Computed values

DD-PBE0 on HSE06 geometries run on alpha-GaN, B_Ga-N_i, charge 0, spin 1/2, about Cs symmetry, nucleus: Ga with 4 N at 1.92 to 1.94 Å, 2.97 Å from the atom with the most spin (remark: the isotropic part lacks core polarization) finished: A_iso(⁶⁹Ga) = -35.0 MHz, axial hyperfine coupling constant b of ⁶⁹Ga (with A∥ = a + 2b) = -0.79 MHz
PBE0-D3(BJ)//ωB97X-D3(BJ) run on gaseous WCl4, name: tungsten tetrachloride (remark: not checked against measurements) finished: vertical IP = 8.37 eV, adiabatic IP = 8.09 eV, vertical electron affinity = 1.56 eV, EA_adiab = 2.12 eV, vertical detachment energy of the anion = 2.80 eV
a collision-limit estimate on ωB97M-V//PBE0-D3(BJ) run on gas-phase reaction Zn(CF3)Cl → ZnCl + CF3 (remark: not checked against measurements) finished: log10(k∞,max/s⁻¹) at 200 °C = -15.0, log10(k∞,max/s⁻¹) at 300 °C = -9.2, log10(k∞,max/s⁻¹) at 400 °C = -5.1
r²SCAN with semicore states run on a-InZnO (In:Zn = 1:1), Zn atom (bonded to 5 O at 1.93 to 2.41 Å), pristine, quenched model 1 (remark: such values missed their lab check; a learned potential made the glass) finished: zinc-67 quadrupolar coupling C_Q = 21.3 MHz